First-principles data

Compound  System  Method  Remark  Hf-177 isotropic HFCC [MHz]  ¹⁷⁷Hf anisotropic hyperfine parameter b (A∥ = a + 2b) [MHz]
baddeleyite-type HfO2  nitrogen-tantalum pair (N_O–Ta_Hf), charge -1, spin 1/2, on the O site with 4 Hf at a mean 2.20 Å, about C1 symmetry, nucleus: Hf with 6 O at 2.06 to 2.26 Å and 1 N at 2.11 Å, 3.48 Å from the atom with the most spin  r²SCAN on HSE06 geometries  hardly checked against measurements for such a metal; the isotropic part lacks core polarization  16.9  -0.56